Ni2Se3S (C2/m, #12) by rVV10 -> atomic volume 18.3 Å³/atom